Computed values

| Formula | Symmetry | System | Theory | Remark | Net spin on all the Al atoms [electrons] | Net spin on all the C atoms [electrons] | Net spin on all the O atoms [electrons] | Net spin on all the Zr atoms [electrons] |
|---|---|---|---|---|---|---|---|---|
| α-alumina | R-3c | carbon on the aluminum site paired with zirconium on the aluminum site, +1 charge state, S = 1/2, symmetry close to C3 | r2SCAN on HSE06 geometries | this charge is never the stable one | 0.04 | 0.68 | 0.27 | 0.01 |